According to PET-OMat-S (machine-learned potential), Na2Mn2AsSb in P4mm (remark: doubtful: it relaxed to a cell whose proportions differ from the given one's by over 8%) has a volume per atom of 20 Å3/atom.